Task: estimate the GW (G0W0@PBE) result for rutile MgF2 (P4_2/mnm, tetragonal) (+0.8% biaxial strain in the (001) plane).
Answer: computed band gap 11.06 eV
In the lab, unstrained MgF2 (P42/mnm) shows an optical gap of 11.8 eV (single crystal).

Q: What does DFT-LDA give for GeSi2C2 (R3m) (at 0.5 GPa)?
A: The cell volume per atom is 12.0 A^3/atom.

Q: What does GGA-PBEsol give for tetragonal GeInSbS4 (I-4m2, tetragonal)?
A: The cell volume per atom is 21.7 A^3/atom.

Task: estimate the MACE-MPA-0 (machine-learned potential) result for orthorhombic Al3InP2As2 (Pmm2, orthorhombic) (-1.6% uniaxial strain along [100]).
Answer: cell volume per atom 23.2 A^3/atom

Q: What does GGA-PBE give for tetragonal Ba2Mn2Sb3Bi (I4mm, tetragonal) (+3% biaxial strain in the (001) plane, other dimensions held)?
A: The magnetization M is 0.00 μ_B/atom.

Q: What does GGA-PBE give for trigonal AlYN2 (P3m1, trigonal) (remark: doubtful: it includes the strain energy of another functional's geometry)?
A: The E_form is -1.20 eV per atom.

Q: What does MACE-MPA-0 (machine-learned potential) give for monoclinic HfY2GeO7 (Cm, monoclinic)?
A: The E_form is -3.21 eV per atom.

Q: What does GGA-PBE give for GaAlNP (Pmm2) (+0.5% uniaxial strain along [100])?
A: The lattice parameter a is 3.527 Å, the b-axis lattice constant is 3.573 Å, the c-axis length is 4.934 Å, the ρ is 3.783 g/cm3, the mean distance to the closest neighbouring atom is 2.087 Å and the shortest N–X distance (X in the first shell) is 1.980 Å.